Calculated properties

formula & symmetry & system & theory & remark & net spin magnetisation per cell [Bohr magnetons] & highest spin moment of any atom [Bohr magnetons] \\
\hline
21R-SiC & R3m & S substituting for C (site 6 of 7), 4.76% S & r2SCAN+D4 & doubtful: the cell isn't fully relaxed & 0.250 & 0.021 \\
GaAl3B2P6 & C2 & Si substituting for P (next to 2 Al and 2 B), 1 in 18 & LDA & doubtful: the moment doesn't fit the electron count, so bands are partly filled on this k-mesh & 0.848 & 0.311 \\
cinnabar (HgS) & No. 154 & P at the S position, 1 of 12 replaced & r2SCAN+D3(BJ) & - & 0.999 & 0.309 \\
NiN₂S₂ & No. 12 & neutral N vacancy, 35-atom host supercell & LDA & doubtful & 0.000 & 0.000 \\
ZrTiGe2O8 & Cm & neutral H interstitial, 36-atom cell & r2SCAN & - & 1 & 0.565 \\
Ac₂FeN₃ & No. 71 & Ru at the Fe position, 1 of 6 replaced & SCAN+rVV10 & - & 1.999 & 2.537 \\
Li₂CoGeS₄ & No. 7 & As at the S position (site 1 of 4), 1 of 16 replaced & r2SCAN+rVV10 & - & 13 & 2.455 \\
GaB₂P₃ & No. 8 & neutral P vacancy (site 1 of 6), 24-atom host supercell & r2SCAN+rVV10 & - & 1 & 0.313 \\
α-MoO₃ & No. 62 & Li at the Mo position, 12.5% Li-doped & rVV10 & - & 1 & 0.388 \\
Sr₄NiO₆ & No. 167 & neutral Ni vacancy, 44-atom host supercell & r2SCAN & - & 4 & 0.518 \\
Mg₃Zn₃S₂Te₄ & No. 1 & Cu at the Mg position (next to 2 S and 2 Te), 1 of 9 replaced & AM05 & - & 1 & 0.246 \\
ZrMoO5 & C2/c & N substituting for O (site 2 of 3), 10% N & r2SCAN & - & 1 & 0.401 \\